First-principles data

Calculations on triclinic ScMnCdHoO6 (P-1, #2) with r2SCAN+U yield a formation energy of -2.85 eV atom⁻¹.
Calculations on tetragonal GeRu2O6 (P-421m, #113) with r²SCAN yield a formation energy of -1.39 eV atom⁻¹.